Simulation summary

Task: estimate the rVV10 result for trigonal WTiMoS₆ (space group P3m1).
Answer: c33 52.67 GPa, c44 12.27 GPa and Poisson's ratio (Voigt–Reuss–Hill average) 0.260

Q: What does PET-OMat-S+D3(BJ) (machine-learned potential) give for rhombohedral CsBiTe₂ (space group R3m)?
A: The arithmetic mean of the Voigt and Reuss shear moduli is 13.17 GPa, the Hill Young's modulus EH is 33.93 GPa, the c11 is 40.13 GPa, the c12 is 17.66 GPa, the c13 is 19.67 GPa and the c33 is 47.34 GPa.

Q: What does PBEsol+DMFT give for tetragonal TaVPt₂Al₂ (space group P4̄m2)?
A: The long-time d-shell moment in the paramagnet (maximum over sites) is 0.089 Bohr magnetons and the largest instantaneous d-shell moment m_inst is 1.935 Bohr magnetons.

Task: estimate the MACE-MPA-0 (machine-learned potential) result for tetragonal Cs₂RuO₂Cl₄ (space group I4/mmm).
Answer: heat of formation -1.4 eV/atom

Q: What does HSE06 give for zircon lutetium vanadate (uniaxial ε_[001] = +2.4%, ε⊥ = 0)?
A: The calculated smallest direct gap is 4.395 eV.
As measured, unstrained LuVO4 (I41/amd) has a band gap of 3.8 eV (single crystal).

Task: estimate the LDA result for hexagonal Ta₂W₃N₅ (space group P6̄m2).
Answer: N(E) within ~0.2 eV of EF 0.386 states/eV per atom

Q: What does PET-OMAD-S (machine-learned potential) give for TiAu2Sn (space group P4/mmm) (remark: without LO-TO splitting)?
A: The highest phonon wavenumber at q = 0 (without LO–TO splitting) is 210 cm^-1.

Q: What does r2SCAN give for monoclinic MgCdHg₂Se₄ (space group Pm) (in the unit cell of MgCdHg₂S₄) (remark: without LO-TO splitting)?
A: The highest phonon wavenumber at q = 0 (without LO–TO splitting) is 332 cm^-1.

Q: What does PET-MAD-S 1.6 (machine-learned potential) give for rhombohedral Cd₅SSe₃Te (space group R3m) (uniaxial ε_[112̄0] = +2.4%, ε⊥ = 0)?
A: The E(ε) − E(0) is 3.748 meV per atom and the uniaxial stress (+ tensile, − compressive) is 1.668 GPa.

Task: estimate the CHGNet 0.3.0 (machine-learned potential) result for trigonal Co₅Pd (space group P3̄m1).
Answer: lowest ω_opt(Γ) (< 0 if imaginary) -62.72 cm^-1

Task: estimate the LDA result for Co3CuAl2 (space group P4mm) (-1.5% biaxial strain in the (001) plane).
Answer: calculated bandgap energy 0.0 eV

Q: What does optB88-vdW give for tetragonal YMo₂Si₂C (space group P4/mmm)?
A: The N(E) within ~0.2 eV of EF is 0.530 states/eV per atom.